orthorhombic Pb<sub>3</sub>CdSSe<sub>3</sub> (space group Imm2), two-dimensional (2D) nanosheet, layer number N = 1 by rVV10 (remark: doubtful) -> mean electron mass 0.24 m_e
monoclinic Ba<sub>3</sub>Pd<sub>2</sub>Ag<sub>7</sub> (space group C2/m), neutral interstitial Ag, simulation box of 36 atoms by PBEsol -> largest shift of a host atom 3.421 Å
rhombohedral Mg<sub>3</sub>Y<sub>4</sub>Bi (space group R-3m), (10-10)-oriented surface, film 7.7 angstroms in thickness by WC -> density of states within about 0.2 eV of the Fermi level 1.154 states/eV per atom
orthorhombic Au<sub>4</sub>In<sub>2</sub>SnSb (space group Pmm2) by r2SCAN -> density 11.97 g/cm³, mean distance to the nearest neighbour 2.800 Å, mean distance from In to its 7 nearest neighbours 2.994 Å, mean distance from Sn to its 7 nearest neighbours 2.964 Å
Nb4W3 (space group P1), neutral W-on-Nb antisite (site 2 of 4), 35-atom cell, W-rich by HSE06 (remark: doubtful: it includes the strain energy of another functional's geometry) -> defect formation energy -0.10 eV
triclinic Na<sub>2</sub>Li<sub>4</sub>W<sub>3</sub>O<sub>12</sub> (space group P-1) by GW (G0W0 from r2SCAN) (remark: doubtful: the k-mesh, or the interpolation on it, may be too coarse) -> computed band gap 7.19 eV
RbKAgP (space group Amm2), Sr substituting for Rb, 1 in 8 by PET-MAD-S 1.6 (machine-learned potential) -> substitution energy -0.67 eV
trigonal Ta<sub>4</sub>WTiC<sub>6</sub> (space group P3m1), substitutional Hf on the Ta site (site 2 of 4), 1 out of 16 by r2SCAN (remark: doubtful) -> substitution energy -0.75 eV